Calculated properties

Al<sub>5</sub>P<sub>2</sub>As<sub>3</sub> (C2) by HSE06 (remark: doubtful) => conduction-band effective mass 0.31 m_0
Tl<sub>2</sub>PbI<sub>4</sub> (C2/m) by PBEsol => conduction-band effective mass 0.36 m_0
HgMg<sub>2</sub>S<sub>2</sub>Se (Cm) by PBEsol => conduction-band effective mass 0.11 m_0
ZnCd<sub>3</sub>STe<sub>3</sub> (R3m) by r2SCAN => conduction-band effective mass 0.11 m_0